First-principles data

* bare (10-10)-oriented AlN surface, ordered monolayer of the phosphonic acid C10H6F17O3P (R-PO(OH)2 → RPO3H* + H*, R = 1H,1H,2H,2H-perfluorodecyl, H* on a surface anion), 2.59 molecules/nm², 2 per cell: rev-vdW-DF2 (remark: protons moved, so the layer isn't quite the equation's product) no. of gauche bonds in tails 0 per cell, average number of bonds to the surface 2 per molecule, average O–Al bond length (molecule–surface) 1.76 angstrom
* bare Ni(111) substrate, ordered monolayer of the phosphonic acid C18H39O3P (R-PO(OH)2 → RPO3* + H2, R = octadecyl), 3.85 molecules/nm², 1 per cell: rev-vdW-DF2 no. of gauche bonds in tails 0 per cell, average number of bonds to the surface 3 per molecule, average O–Ni bond length (molecule–surface) 1.90 angstrom
* unpassivated (001) face of β-Mo2N, ordered monolayer of the phosphonic acid C12H27O3P (R-PO(OH)2 → RPO3H* + ½ H2, R = dodecyl), 3.69 molecules/nm², 2 per cell: rev-vdW-DF2 (remark: r2SCAN+rVV10's magnetism here may be an artefact; protons moved, so the layer isn't quite the equation's product) no. of gauche bonds in tails 0 per cell, average number of bonds to the surface 3 per molecule, average O–Mo bond length (molecule–surface) 2.17 angstrom
* bare (110)-oriented NiAl surface, ordered monolayer of the phosphonic acid C11H25O3P (R-PO(OH)2 → RPO3H* + ½ H2, R = undecyl), 3.46 molecules/nm², 2 per cell: rev-vdW-DF2 no. of gauche bonds in tails 0 per cell, average number of bonds to the surface 2 per molecule, average O–Al bond length (molecule–surface) 1.90 angstrom
* bare (10-10)-oriented GaN surface, ordered monolayer of the phosphonic acid C8H19O3P (R-PO(OH)2 → RPO3H* + H*, R = octyl, H* on a surface anion), 2.43 molecules/nm², 2 per cell: rev-vdW-DF2 (remark: protons moved, so the layer isn't quite the equation's product) no. of gauche bonds in tails 0 per cell, average number of bonds to the surface 2 per molecule, average O–Ga bond length (molecule–surface) 1.85 angstrom
* bare w-ZnO(10-10), ordered monolayer of the thiol C11H24OS (R-SH → RS* + H*, R = 11-hydroxyundecyl, H* on a surface anion), 3.98 molecules/nm², 2 per cell: rev-vdW-DF2 no. of gauche bonds in tails 0 per cell, average number of bonds to the surface 1.5 per molecule, average S–Zn bond length (molecule–surface) 2.34 angstrom
* bare Ru(0001) substrate, ordered monolayer of the sulfonic acid C10H5F17O3S (R-SO3H → RSO3* + ½ H2, R = 1H,1H,2H,2H-perfluorodecyl), 2.65 molecules/nm², 1 per cell: rev-vdW-DF2 no. of gauche bonds in tails 0 per cell, average number of bonds to the surface 3 per molecule, average O–Ru bond length (molecule–surface) 2.23 angstrom
* bare (110)-oriented RuAl surface, ordered monolayer of the carboxylic acid C7H5F9O2 (R-COOH → RCOO* + ½ H2, R = 1H,1H,2H,2H-perfluorohexyl), 2.66 molecules/nm², 1 per cell: rev-vdW-DF2 (remark: r2SCAN+rVV10's magnetism here may be an artefact) no. of gauche bonds in tails 0 per cell, average number of bonds to the surface 2 per molecule, O_ads–Al_surf bond distance 1.90 angstrom, O_ads–Ru_surf bond distance 2.13 angstrom
* bare Al(111) substrate, ordered monolayer of the carboxylic acid C9H18O2 (R-COOH → RCOO* + ½ H2, R = octyl), 4.84 molecules/nm², 1 per cell: rev-vdW-DF2 no. of gauche bonds in tails 0 per cell, average number of bonds to the surface 2 per molecule, average O–Al bond length (molecule–surface) 1.92 angstrom
* pristine (1-102) face of the α polymorph of Al2O3, ordered monolayer of the thiol C12H26S (R-SH → RS* + H*, R = dodecyl, H* on a surface anion), 4.11 molecules/nm², 1 per cell: rev-vdW-DF2 no. of gauche bonds in tails 0 per cell, average number of bonds to the surface 1 per molecule, S_ads–Al_surf bond distance 2.31 angstrom
* bare WC(0001), ending in W, ordered monolayer of the carboxylic acid C13H26O2 (R-COOH → RCOO* + ½ H2, R = dodecyl), 5.47 molecules per nm², 2 per cell: rev-vdW-DF2 (remark: a carboxylate has bent over, and binds through its carbon too) no. of gauche bonds in tails 0 per cell, average number of bonds to the surface 3.5 per molecule, average O–W bond length (molecule–surface) 2.05 angstrom, average C–W bond length (molecule–surface) 2.50 angstrom
* bare tetragonal SrTiO3(001), SrO-ended, ordered monolayer of the amine C10H6F17N (R-NH2 → RNH2*, R = 1H,1H,2H,2H-perfluorodecyl), 3.3 molecules per nm², 1 per cell: rev-vdW-DF2 no. of gauche bonds in tails 0 per cell, average number of bonds to the surface 1 per molecule, N_ads–Sr_surf bond distance 2.74 angstrom